Simulation summary

silicon (Si) (Fd3̄m), substitutional Ti on the Si site at a perfect screw dislocation, Burgers vector 1/2⟨110⟩, line along ⟨110⟩, core structure: glide set, reconstructed with a double period, one defect per 15.4 Å of line by HSE06 on r²SCAN geometries (remark: not checked against measurements) => most stable charge state (at the core, Fermi level at mid-gap) 0.00 e, most stable charge state (in the bulk, Fermi level at mid-gap) 0.00 e, transition level above the bulk valence band (0/-1, at the core) 0.84 eV, transition level above the bulk valence band (0/-1, in the bulk) 0.96 eV
CoSi2 (Fm-3m), interstitial F, having pushed one Co off its site by r²SCAN + defect scattering theory (remark: not checked against measurements; less reliable, as a host atom has left its site) => residual resistivity in the dilute limit 28.0 μΩ cm per at.%
polar orthorhombic hafnium oxide (Pca2₁), interstitial oxygen, total spin moment of 1 μB in the +1 charge state and 0 μB in the 0 charge state by HISS (remark: one charge is never the lowest (negative U); such barriers missed their lab check, and real ones can be far lower) => classical capture barrier from the configuration-coordinate curves (hole capture at charge 0) 0.00 eV, Marcus capture barrier (hole capture at charge 0) 0.01 eV
cubic diamond (carbon), substitutional calcium dopant, neutral charge state by HSE06 (partly with r²SCAN force constants) + T-matrix and Boltzmann transport (remark: the same calculation in r2SCAN missed its lab check; rough, as its electronic state depends on the k-points) => threshold defect concentration (lowering the lattice thermal conductivity at 300 K by 10%) 1.1e+18 cm⁻³, threshold defect concentration (lowering the lattice thermal conductivity at 300 K by 50%) 1.5e+19 cm⁻³
HZO (HfZrO₄) (Pc), pair made of a tungsten dopant on a hafnium site and an yttrium dopant on a hafnium site, polar orthorhombic phase, Hf and Zr in alternate (001) planes, charge -1, spin 1, about C1 symmetry, nucleus: Zr with 7 O at 2.05 to 2.24 Å, 3.43 Å from the atom with the most spin by DD-PBE0 on HSE06 geometries => net spin on the atom (in its Voronoi cell) 0.006 electrons
amorphous Ta2O5 with 4.7 OH per nm², Al atom (in C3H7AlO; bonded to O, and to 3 O of the surface) of the adsorbed product of the step O-H* + O-AlMe(OiPr)* → (O)2Al(OiPr)* + CH4 (earlier: AlMe2(OiPr) monomer binds at O-H and loses Me as CH4), coverage 0.79 per nm² by r²SCAN+rVV10 (remark: one small patch, and a learned potential made the glass; the surface is metastable, as it has a lower form; the product may have lower forms) => bond length Al-O 1.68 Å, shortest bond length Al-O (to the surface) 1.77 Å, longest bond length Al-O (to the surface) 1.80 Å, height above the adsorbate-free surface's top heavy atom -0.4 Å
gaseous HfCpBr, name: bromo(cyclopentadienyl)hafnium by binary-encounter-Bethe (BEB) theory on G0W0 levels//ωB97X-D3(BJ) (remark: not checked against measurements; a ground state's spin is unsure; spin-contaminated) => total electron-impact ionization cross section at 50 eV 21.6 Å², total electron-impact ionization cross section at 70 eV 22.0 Å², total electron-impact ionization cross section at 100 eV 20.7 Å², total electron-impact ionization cross section at 200 eV 15.8 Å², total electron-impact ionization cross section at 500 eV 9.05 Å², total electron-impact ionization cross section at 1000 eV 5.43 Å²
gaseous GaMe(NiPr2), name: (diisopropylamido)(methyl)gallium by G0W0@ωB97X-D3(BJ)//ωB97X-D3(BJ) (remark: not checked against measurements) => binding energy of occupied level 1 (counted from the highest, with levels of like energy grouped) 7.2 eV, binding energy of occupied level 2 (counted from the highest, with levels of like energy grouped) 8.0 eV, binding energy of occupied level 3 (counted from the highest, with levels of like energy grouped) 10.0 eV, binding energy of occupied level 4 (counted from the highest, with levels of like energy grouped) 10.4 eV, binding energy of occupied level 5 (counted from the highest, with levels of like energy grouped) 11.6 eV, binding energy of occupied level 6 (counted from the highest, with levels of like energy grouped) 12.0 eV
Sn at the coincidence interface of Mo(110) with N-terminated wurtzite AlN(000-1), one solute atom per 0.84 nm², matched at 6:5 surface cells, rotated by 19.5°, AlN strained by 1.4% and -0.6% by r²SCAN (remark: not checked against measurements; an idealized interface, with no sites tried inside the AlN) => free-surface segregation energy from a substitutional site in bulk Mo (negative if bound) (solute on the Mo fracture surface) -2.40 eV
CF₃ adsorbed on the clean m-ZrO₂(1̄11) surface, molecularly adsorbed at 0.75 per nm² by r²SCAN+rVV10 (remark: at best metastable, as a reacted form is lower in r2SCAN+rVV10) => shortest bond from adsorbate F to surface Zr 2.71 Å, shortest bond from adsorbate C to surface O 1.29 Å, largest change in C-F bond length on adsorption 0.078 Å
gold (Au) (Fm3̄m), tensile loading in the [111] direction, uniaxial stress state by r²SCAN (remark: past the first instability in r2SCAN) => strain energy (at 5% tensile strain) 9.3 meV/atom
[Ca(C₂H₄NO₂)(OH)(H₂O)₅](aq), capped trigonal prismatic, singlet, ligand bound by 1 carboxyl O; ligand, in any protonation state: glycinate by ωB97M-V/SMD//B3LYP-D4 with no outer waters => Wiberg bond order from Ca to the ligand's carboxyl O 0.06, Wiberg bond order from Ca to hydroxide 0.08, lowest Wiberg bond order from Ca to water 0.04, highest Wiberg bond order from Ca to water 0.06